Computed values

Q: What does a collision-limit estimate on ωB97M-V//PBE0-D3(BJ) with Lindemann falloff give for the gas-phase reaction ZnCl2 → ZnCl + Cl (remark: not checked against measurements)?
A: The log₁₀ kub (s⁻¹), upper bound at T = 300 °C and p(N₂) = 100 Pa is -27.7.

Q: What does a collision-limit estimate on CCSD(T)//PBE0-D3(BJ) with Lindemann falloff give for the gas-phase reaction CH3CH2C(O)CHCHCCH → CH2C(O)CHCHCCH + CH3 (remark: not checked against measurements)?
A: The log₁₀ kub (s⁻¹), upper bound at T = 300 °C and p(N₂) = 100 Pa is -12.9.